Crystal, Symmetry, Theory, Average distance from K to its 5 nearest neighbors [Å], Average distance from Na to its 5 nearest neighbors [Å]
K3NaSiCN4, Cm, r2SCAN, 2.862, 2.777
KNa3SiCN4, Cm, r2SCAN, 2.704, 2.631